DFT results

| crystal | space group | case | method | remark | result |
|---|---|---|---|---|---|
| a single H adatom on bare wurtzite ZnO(10-10) | - | - | GGA-PBEsol | the same calculation in r2SCAN+rVV10 missed its lab check on barriers | activation energy for adatom hopping along the easiest direction 0.981 eV; surface migration energy by the hopping mechanism, second easiest direction 1.996 eV |
| an extra Ta atom in amorphous NbN | - | relaxed from the largest voids, mean over sites | RPBE on r2SCAN geometries | not checked against measurements; a learned potential made the glass; the glass settled further at some sites | E_sol (ref. bulk Ta) 0.26 eV |
| reaction Al(EtCp)Cl2* → AlCl2* + (EtCp)* on Al/Co-terminated CoAl(110) | - | - | harmonic transition-state theory on r2SCAN+rVV10//rev-vdW-DF2 | the same calculation in rev-vdW-DF2 missed its lab check on barriers; an adsorbate's ring lies on the surface, and has nearly left its metal; the energy of spin polarization is rev-vdW-DF2's; the program warned about an electronic state; the slab's lower magnetic state isn't used | log10 of the forward rate coefficient in s⁻¹ at 200 °C 6.1; log10 of the forward rate coefficient in s⁻¹ at 300 °C 7.4; log10 of the forward rate coefficient in s⁻¹ at 400 °C 8.3 |
| α-cristobalite SiO2(101) with 4.9 single silanols per nm² | - | surface O atom (bonded to Si, and to Ge of the adsorbate; 0.3 Å below the adsorbate-free surface's top heavy atom) beside the adsorbed product of the step O-GeH3* + O3 → O-GeH2(OOOH)* (earlier: Ge2H6 binds at O-H and loses GeH3 as GeH4; GeH3 = germyl), coverage 0.61 per nm² | r2SCAN on r2SCAN+rVV10 geometries | the product may have lower forms | Bader atomic charge q(O) in the electronic ground state -1.47 e; Bader charge of O with the core hole (hole charge included) -0.84 e |
| Al7BN8 | Cm | Ni(Al) center, chemically ordered alloy, 4b position with a first shell of 4 N at a mean radius of 1.90 Å, growth most favourable to this defect, μ − μ_element = 0 eV for Ni and -2.23 eV for Al | r2SCAN with HSE06 band edges | the host itself is unstable; the chemical potentials are unsure; not checked against measurements | defect formation energy ΔHD,q (q = +2, EF = EV) 0.60 eV; defect formation energy ΔHD,q (q = +1, EF = EV) 1.67 eV; defect formation energy ΔHD,q (q = 0, EF = EV) 2.50 eV; defect formation energy ΔHD,q (q = -1, EF = EV) 4.80 eV; defect formation energy ΔHD,q (q = -2, EF = EV) 8.76 eV; formation energy (EF = Eg/2) 2.25 eV |
| unsupported 8-cation-layer HfO2 (110) slab cleaved from the tetragonal P42/nmc phase | - | 2 oxygen per 26 Å² of each face exchanged for 2 fluorine apiece, indices for lattice parameters 3.6, 3.6 and 5.2 Å | r2SCAN+rVV10 | not checked against measurements; the bare film is only metastable; it may have no barrier to the lower form; only metastable | E_sub per substitution of 2 F for one O on the pristine slab, using HF and producing H2O (negative when energetically favoured) -2.957 eV; shift in bulk-based ionization potential from the bare-slab value (averaged over both surfaces) 0.01 eV |
| wurtzite AlN | P63mc | Ti on Al's site next to Zr on Al's site, charge -1, spin 1/2, about Cs symmetry, nucleus: Zr with 5 N at 2.09 to 2.59 Å, part of the defect and with the most spin | HSE | hardly checked against measurements for such a metal; the ground state is unsure; much of the isotropic part may be the PAW potential's error; the isotropic part is numerically unsure by about 3 MHz; the orbital term is left out, and may be large; the isotropic part lacks core polarization | ⁹¹Zr hyperfine interaction tensor eigenvalue closest to zero 26.3 MHz; zirconium-91 principal hyperfine coupling (intermediate in magnitude) 31.1 MHz; largest-magnitude principal value of the ⁹¹Zr hyperfine tensor 45.9 MHz |
| reaction H2* + Cl* → HCl* + H* on Al-terminated RuAl(100) precovered with 5.6 Cl per nm² | - | 1.07 nm² of surface per periodic cell | harmonic transition-state theory on rev-vdW-DF2 | this method missed its lab check on clean surfaces' barriers; the search may have missed a lower arrangement of the layer | log10 of the site-normalized forward rate constant in s⁻¹ at unit coverages, 200 °C 1.0; log10 of the site-normalized forward rate constant in s⁻¹ at unit coverages, 300 °C 3.0; log10 of the site-normalized forward rate constant in s⁻¹ at unit coverages, 400 °C 4.4 |
| perovskite modification of KTaO3 | - | (110) film at 0% biaxial strain, space group Pm-3m | r2SCAN+rVV10 | not checked against measurements | ⟨K–X⟩ bond length 2.816 Å; length of the shortest bond to any potassium atom 2.816 Å; effective co-ordination number of potassium 12.0; max. K displacement from ideal site 0.00 Å; ⟨Ta–X⟩ bond length 1.991 Å; length of the shortest bond to any tantalum atom 1.991 Å |
| tetragonal SrTiO3 | I4/mcm | vacancy of Ti, net spin 1 μB at charge -1 and 0 μB at charge -2, in a metastable form at charge -2 | HISS | one charge is never the lowest (negative U); depends on the cell's size; may include a distortion of the host itself | generalised configuration coordinate offset ΔQ between the -1 and -2 charge states 2.90 amu^½ Å; max. atomic displacement, -1/-2 0.24 Å |
| amorphous SiOCN (hydrogen content 11 at.%, cell composition Si40O40N18C10H14) | - | reaction Si-C + HCl → Si-Cl + H-C of one molecule with one Si-C bond, for a representative 2.02 Å bond between the Si under attack (bound to 2 O, 2 C) and the leaving-group C (bound to 4 Si, at 100°, 110° and 122° to the bond) | PBE0-D3(BJ) on r2SCAN+rVV10 geometries | the same calculation in r2SCAN+rVV10 missed its lab check on reaction energies; the glass is a bond-switching model; other bonds change too | E(product) − E(empty glass) − E(free molecule) -1.06 eV |
| single Ni atom adsorbed at an A-type, square-microfaceted step of Al(111) | - | - | RPBE | the same calculation in r2SCAN+rVV10 missed its lab check on metal adatoms; the adatom is metastable, as it's lower once it enters or rearranges the surface | E_ads at the step foot (vs. free atom, negative = bound) -4.661 eV |
| the reaction MoCp2Cl2* → Mo(cyclo[CCHCHCHCH])CpCl2* + H* on Mo(110) precovered with 6.8 Cl per nm² | - | 1.75 nm² cell | r2SCAN+rVV10//rev-vdW-DF2 | the same calculation in rev-vdW-DF2 missed its lab check on clean surfaces' barriers; it binds differently on the clean surface | transition-state energy relative to that on the clean surface, both referenced to the gas phase 1.90 eV |
| clean rhodium (111) surface | - | ordered monolayer of the phosphonic acid C10H6F17O3P (R-PO(OH)2 → RPO3H* + ½ H2, R = 1H,1H,2H,2H-perfluorodecyl), molecules packed at 2.68 per nm², 1 to a cell | optB88-vdW on rev-vdW-DF2 geometries | not checked against measurements; noisy by about 0.05 eV | substrate work function before coating 5.46 eV |
| amorphous mixed oxide of indium, gallium and zinc in the atomic proportions 2:3:1 | - | O atom (neighbours Ga at 1.84 Å (which has 5 O), Ga at 1.85 Å (4 O), In at 2.07 Å (6 O)), defect-free, melt-quenched sample 6, broadened by 1 eV, energy scale aligned to the experimental peak of ZnO | r2SCAN with half a core hole | not checked against measurements; a learned potential made the glass | absolute height of the 1st of 2 peaks in the oxygen K-edge absorption spectrum 1.18 Mb; absolute height of the 2nd of 2 peaks in the oxygen K-edge absorption spectrum 0.85 Mb |
| GaN(0001):H | - | neutral Y atom on Ga's site, θ_H = 0.75 ML, cell area 1.05 nm² | rev-vdW-DF2//r2SCAN+rVV10 | r2SCAN+rVV10 missed its lab check; includes a rearrangement of the surface | segregation energy E(covered top-layer site) − E(atomic layer 5) 0.31 eV; segregation energy to a threefold site of the outermost atomic layer from the fifth (negative values favor segregation) -1.30 eV; E_seg (atomic layer 5 → 3, negative if favorable) 0.00 eV |
| the second transition state in the aqueous cleavage of the Si-O bond of Si(CH3)(OH)2-OSiH3 (a cluster model of a low-k organosilicate) by HF | - | 1 further explicit water, etchant at 1 mol/L, associative path; at this point: Si-O breaks and 2 H transfers | B3LYP-D4/C-PCM | - | Si–O distance to the leaving group 1.807 Å; modulus of the imaginary frequency ωi 308 cm-1 |
| vacant O site in amorphous Ga–Zn oxide (Ga:Zn = 5:1) | - | S4 (174-atom structural model) | r²SCAN | a learned potential made the glass; not checked against measurements | site-averaged energy over all O sites above the lowest-energy form found, q = +2, locally relaxed 1.59 eV |
| Ga DB backed by three N atoms near the interface of SiO2 with the polar faces of Al0.25Ga0.75N | - | 0.6 Å into the Al0.25Ga0.75N from interface 1, the metal face, (0001), of Al0.25Ga0.75N against SiO2, total charge 0, reaction: among the atoms of Ga-H + HF, a step that breaks Ga-H and O-H and forms Al-F, Ga-O, Ga-O and H-H | HSE | one path at one site in one model; may include a change elsewhere in the stack; not checked against measurements | relative energy of the initial configuration (zero: neutral passivated defect alone + gaseous HF) -1.06 eV; final-state energy EFS measured from the neutral passivated site and gas-phase HF at infinite separation -0.46 eV |
| an N vacancy near the interface of Si3N4 on the polar faces of GaN | - | 2.2 Å into the amorphous Si3N4 from interface 2, the N face, (000-1), of GaN against Si3N4, at a site bonded to 3 Si | HISS | one site in one model; one charge is only metastable; the glass itself may hold the carrier; the same calculation in HSE06 missed its lab check | thermodynamic charge-state transition energy (0/-1) from the valence band top of GaN 4.48 eV |
| 4H-carborundum | P63mc | As(Si)-P(Si), 4H, q = 0, Cs symmetry | HSE06 at r2SCAN's lattice | the structure may be metastable in r2SCAN | d_min(P–C) at the defect 1.673 Å |
| Al2SbAs | P-4m2 | W(i) center, ordered alloy | HSE | a lower state may be missing; this method missed its lab check on levels | zero-phonon line for hole capture in charge state 0 0.90 eV; Franck–Condon relaxation energy on hole trapping by the 0 charge state 0.12 eV; mean phonon energy ħω for hole capture at q = 0 35 meV; lower bound on the HR factor for hole capture at charge 0 3.3; classical barrier for nonradiative hole capture in charge state 0 1.30 eV; Eem (radiative h⁺ capture, initial charge 0) 0.78 eV |
| bare Pt(111) surface | - | Si atom (in C3H9Si; bonded to 3 C, and to Pt of the surface) of reacted SiHMe3 (split into C3H9Si (on Pt) and H (on Pt)), adsorbate coverage of 0.94 per nm² | r2SCAN on r2SCAN+rVV10 geometries | other products may be lower | Bader atomic charge q(Si) in the electronic ground state 2.63 e; Bader charge of Si with the core hole (hole charge included) 1.55 e; adsorbate's uptake of Bader electrons in response to core ionisation (overstates the charge transfer) 0.99 |
| uncoated MgO(100) substrate | - | ordered monolayer of the carboxylic acid C9H18O2 (R-COOH → RCOO* + H*, R = octyl, H* on a surface anion), molecules packed at 3.25 per nm², 2 to a cell | rev-vdW-DF2 | this kind of calculation missed its lab check | molecular layer thickness, taken as the vertical distance from the uncoated surface's top atom to the layer's top atom, H not counted 8.6 Å |